1. rhombohedral LaFeO3 in R-3c, no spin: WC (remark: doubtful: it includes the strain energy of another functional's geometry) energy relative to the ferromagnetically initialized state 563.5 meV per Fe atom
2. BiFeO₃ in R3c, AFM stacking of FM (0001) layers: PBEsol (remark: doubtful) energy relative to the ferromagnetically initialized state -315.1 meV per Fe atom
3. ScBiFe₂O₆ in R3, spin polarization neglected: PBE (remark: doubtful) energy relative to the ferromagnetically initialized state 380.5 meV per Fe atom
4. Ba2FeNbO6 in P4/mmm, no spin: r²SCAN (remark: doubtful: it includes the strain energy of another functional's geometry) energy relative to the ferromagnetically initialized state 1662 meV per Fe atom